Simulation summary

bare MgO(100), etch step NF3(g) → F (on 1 Mg) + NF2 (on 3 Mg and 1 O), with the surface's O-Mg and Mg-O parted (NF3 breaking its N-F bond), 1.41 nm² cell
functional: r²SCAN+rVV10
scissile F–N bond length in the transition structure: 1.87 angstrom
lower bound on the magnitude of the TS imaginary frequency: 226 cm^-1